DFT results

Calculations on AgAuBaS2 (Cmme) with DFT-r2SCAN (remark: without LO-TO splitting) yield a highest Γ-point phonon frequency of 342 1/cm. With DFT-r2SCAN, we obtain for Sr3GaN3 (P63/m) an average phonon frequency of the Sr atoms of 135 1/cm, an average phonon frequency of the Ga atoms of 215 1/cm and an average phonon frequency of the N atoms of 394 1/cm. With DFT-r2SCAN, we obtain for Cs2Te3 (Cmc21) a refractive index for light polarized along the a axis of 3.222, a refractive index for light polarized along the b axis of 2.007 and a refractive index for light polarized along the c axis of 2.840. With r2SCAN+SOC, we obtain for p-type conduction in As2CaO8Sn (C2/m) a peak relaxation-time-normalized power factor at room temperature of 14 ×10¹⁰ W/(m K² s), a peak relaxation-time-normalized power factor at 600 K of 22 ×10¹⁰ W/(m K² s) and a peak relaxation-time-normalized power factor at 900 K of 25 ×10¹⁰ W/(m K² s). Calculations on InSbTe2 (R3m) (at 300 K) with r2SCAN+rVV10 yield a lattice thermal conductivity of 0.64 W m⁻¹ K⁻¹, a monoisotopic lattice thermal conductivity of 0.64 W m⁻¹ K⁻¹, a lattice contribution to the thermal conductivity with 100 nm grains of 0.57 W m⁻¹ K⁻¹, a thermal diffusivity α (lattice only) of 0.51 mm²/s, a volumetric heat capacity at constant volume of 1.25 MJ/(m³ K) and an anharmonic phonon linewidth as a percentage of phonon frequency (weighted by heat capacity) of 4.7. Calculations on C3GaNSi3 (Pm) with DFT-r2SCAN (remark: signs depend on the cell's orientation) yield a piezoelectric polarisation per unit strain, e31 of -0.06 C m⁻², a piezoelectric polarisation per unit strain, e32 of 0.05 C m⁻², a piezoelectric polarisation per unit strain, e33 of -0.24 C m⁻² and a piezoelectric polarisation per unit strain, e35 of -0.11 C m⁻². Calculations on C12H10Br4Hg2N4 (P-1) with r2SCAN+SOC (remark: The holes are so heavy that they may hop rather than move in bands, which the calculation assumes) yield a n_i(900 K) of 7.3e+15 per cm³. With HSE06+SOC, we obtain for CdCu2S3SeSn (Cm) an undoped Seebeck coefficient at 600 K of -529 μV/K and an undoped Seebeck coefficient at 900 K of -333 μV/K. With DFT-r2SCAN, we obtain for AgCuIn2S4 (I-42m) an ε_inf of 8.42, a lattice contribution to the permittivity ε_latt of 3.19, a RI of 2.90, a birefringence Δn of 0.001, a below-bandgap Fresnel reflectance of 0.238 and an electronic polarizability of 31.0 Å³ per formula unit. With r2SCAN+rVV10, we obtain for orthorhombic antiperovskite Ba3OSi (at 300 K) a κ_L along a in a single 100 nm grain of 1.2 W m⁻¹ K⁻¹, a grain-interior phonon thermal conductivity parallel to b at 100 nm grain size of 1.2 W m⁻¹ K⁻¹ and a lattice thermal conductivity along the c axis within a single 100 nm grain of 1.2 W m⁻¹ K⁻¹. Calculations on Cu2O4Zn (Fd-3m) with DFT-r2SCAN yield a net spin moment of 0.6 μB per atom. With DFT-r2SCAN, we obtain for BaF6Pd (R-3) a maximum polar LO phonon wavenumber of 652 1/cm. Calculations on CCl2Lu2 (R-3m) (at 300 K) with r2SCAN+rVV10 yield a cutoff frequency for 50% of the phonon heat transport of 60 1/cm and a cutoff frequency for 90% of the phonon heat transport of 159 1/cm. Calculations on CaO3 (Aea2) with DFT-r2SCAN yield an O–O nearest-neighbor distance of 1.45 Å and a NN Ca–O separation of 2.36 Å. With DFT-r2SCAN, we obtain for F6MgZn2 (P4_2/mnm) (at 300 K) a κ_L along a in a single 100 nm grain of 5.4 W m⁻¹ K⁻¹, a grain-interior phonon thermal conductivity parallel to b at 100 nm grain size of 5.4 W m⁻¹ K⁻¹ and a lattice thermal conductivity along the c axis within a single 100 nm grain of 6.1 W m⁻¹ K⁻¹. With DFT-r2SCAN, we obtain for spodiosite-type AsCa2ClO4 a 1D u_rms(Ca) at 298 K of 0.090 Å, a 1D u_rms(As) at 298 K of 0.070 Å, a 1D u_rms(O) at 298 K of 0.097 Å and a 1D u_rms(Cl) at 298 K of 0.122 Å. With r2SCAN+U, we obtain for F6Mn3S2Si (C2) (remark: without LO-TO splitting) a highest Γ-point phonon frequency of 735 1/cm. Calculations on BCu2GaS4 (I-4) with DFT-r2SCAN yield a main Raman peak position of 338 1/cm, an area percentage of the strongest Raman peak of 38, a Raman efficiency dS/dΩ of the most intense line of 1800 ×10⁻⁹ per cm per sr, a Raman scattering efficiency integrated over the whole spectrum of 4700 ×10⁻⁹ per cm per sr and an average electronic dielectric constant of 7.51. Calculations on p-type conduction in Hf2Pt4Sb4Zr (I-42m) with r2SCAN+SOC (remark: The undoped crystal's own electrons and holes change the coefficient by 10 μV/K or more up to 10¹⁸ per cm³ at 900 K, and the second set's often at heavier doping and lower temperature too. Those values hang on the gap, and on giving electrons and holes the same relaxation time. HSE06 gives these bands a gap of 1.33 eV) yield a Seebeck coefficient at room temperature and a carrier concentration of 1e+18 cm⁻³ of 510 μV/K, a Seebeck coefficient at room temperature and a carrier concentration of 1e+19 cm⁻³ of 318 μV/K, a Seebeck coefficient at room temperature and a carrier concentration of 1e+20 cm⁻³ of 160 μV/K and a Seebeck coefficient at room temperature and a carrier concentration of 1e+21 cm⁻³ of 58 μV/K. With r2SCAN+rVV10, we obtain for V2O5 (Pnma) an energy above the hull (EAH) of 26 meV atom⁻¹, a cohesive energy of 5.93 eV per atom and a crystal density of 3.49 g cm⁻³. Experiment gives V2O5 (Pmmn) a cohesive energy of 5.68 eV per atom (atomization enthalpy at 298 K, from measured heats, thermochemical cycle) and a density of 3.34 g/cm³. With DFT-r2SCAN, we obtain for ullmannite-type BiIrSe (at 600 K) a lattice thermal conductivity of 5.7 W m⁻¹ K⁻¹, a monoisotopic lattice thermal conductivity of 5.7 W m⁻¹ K⁻¹, a lattice contribution to the thermal conductivity with 100 nm grains of 3.4 W m⁻¹ K⁻¹, a thermal diffusivity α (lattice only) of 3.0 mm²/s, a volumetric heat capacity at constant volume of 1.92 MJ/(m³ K) and an anharmonic phonon linewidth as a percentage of phonon frequency (weighted by heat capacity) of 0.80. Calculations on CFe2Si2Y2 (C2/m) with DFT-r2SCAN yield an average phonon frequency of the Y atoms of 156 1/cm, an average phonon frequency of the Fe atoms of 249 1/cm, an average phonon frequency of the Si atoms of 297 1/cm and an average phonon frequency of the C atoms of 549 1/cm. Calculations on La3AgSiS7 (P63) with DFT-r2SCAN yield a largest linear electro-optic coefficient of 0.82 pm/V, a largest EO figure of merit n³r of 13.4 pm/V and a maximum electro-optic figure of merit n³r/ε (ε along the field) of 0.86 pm/V. With DFT-r2SCAN, we obtain for BaGa2S6Si (P1) an ε_s of 12. With r2SCAN+rVV10, we obtain for Se3V (P2_1/m) (at 600 K) a κ-weighted median phonon group velocity for transport along the most conductive direction of 1.8 km s⁻¹ and a median relaxation time of heat-carrying phonons along the highest-κ direction of 5.5 ps. Calculations on F6TiY (Immm) with r2SCAN+U and HSE06 (remark: has imaginary modes) yield an ε_s of 6. With r2SCAN+U and HSE06, we obtain for CoF6NaRb2 (Immm) an ε_s of 6. With r2SCAN+rVV10, we obtain for Ba4P2S (Fd-3m) (at 300 K) an ω at 50% κ_ph accumulation (100 nm grains) of 44 1/cm and an ω at 90% κ_ph accumulation (100 nm grains) of 97 1/cm. Calculations on PRuS (P2_1/c) with DFT-r2SCAN yield an electron Fröhlich parameter α_e of 0.309, an e⁻ polaron binding energy of 15 meV, an electron polaron effective mass of 1.4 m_e, a Fröhlich α (holes) of 0.265, a hole polaron binding energy of 13 meV and a polaron effective mass m_p* (holes) of 0.80 m_e. Calculations on free carriers (electrons) in S3Ti (Cmcm) with r2SCAN+SOC (remark: The undoped crystal's own electrons and holes change the coefficient by 10 μV/K or more up to 10¹⁹ per cm³ at 600 K and up to 10²⁰ at 900 K, and the second set's often at heavier doping and lower temperature too. Those values, of which some even have their sign reversed, hang on the gap, and on giving electrons and holes the same relaxation time. r2SCAN usually makes a gap too narrow. HSE06 gives these bands a gap of 1.00 eV) yield a Seebeck coefficient at 600 K and a carrier concentration of 1e+18 cm⁻³ of -119 μV/K, a Seebeck coefficient at 600 K and a carrier concentration of 1e+19 cm⁻³ of -381 μV/K, a Seebeck coefficient at 600 K and a carrier concentration of 1e+20 cm⁻³ of -220 μV/K and a Seebeck coefficient at 600 K and a carrier concentration of 1e+21 cm⁻³ of -82 μV/K. Calculations on F6NiZn (R-3) with r2SCAN+U yield an average phonon frequency of the Zn atoms of 186 1/cm, an average phonon frequency of the Ni atoms of 396 1/cm and an average phonon frequency of the F atoms of 336 1/cm. With r2SCAN+U, we obtain for F5MnV (C2/c) a 1D u_rms(Mn) at 0 K of 0.046 Å, a 1D u_rms(V) at 0 K of 0.039 Å and a 1D u_rms(F) at 0 K of 0.070 Å.